Crystal & Method & Shortest Si–Ir bond length between adsorbate and surface [Å] & Carbon–hydrogen bond length in the adsorbate [Å] & Carbon–silicon bond length in the adsorbate [Å] \\
\hline
SiCH3(ads) on Ir(111) & rev-vdW-DF2 & 2.34 & 1.10 & 1.86 \\